DFT (PBEsol) gives ordered Sr0.5Ca0.5ZrO3 in P4mm a formation enthalpy of -3.31 eV/atom. r2SCAN meta-GGA predicts that Nb3Ta3Al2 in R32 (remark: doubtful: it includes the strain energy of another functional's geometry) has a formation enthalpy of -0.19 eV/atom.